DFT results

Within PBEsol+U+V (U and V by linear response), V₃Sr₂O₉ [Cc] (element: V) is found to have a maximum local magnetic moment (PBEsol+U+V) of 0.73 Bohr magnetons.

Within PBEsol+U+V (U and V by linear response), Cu5O2(AsO4)2 [P-1] (element: Cu) is found to have a maximum local magnetic moment (PBEsol+U+V) of 0.72 Bohr magnetons.

TiV(PO4)2 [C2/m] (element: V) was studied in PBEsol+U+V (U and V by linear response), where its maximum local magnetic moment (PBEsol+U+V) equals 1.53 Bohr magnetons.

MoV₃O₆ [R3] (element: V) was studied in PBEsol+U+V (U and V by linear response), where its maximum local magnetic moment (PBEsol+U+V) equals 1.55 Bohr magnetons.